According to B3LYP-D4/C-PCM with no outer waters, [WO(C2O4)3]2- in aqueous media (pentagonal bipyramidal, singlet, ligand bound by 6 carboxyl O; ligand, in any protonation state: oxalate) has a shortest W–O(carboxyl) bond length of 2.042 Å, a d_max(W–O_carboxyl) of 2.115 Å and a length of the terminal W–oxo bond of 1.706 Å.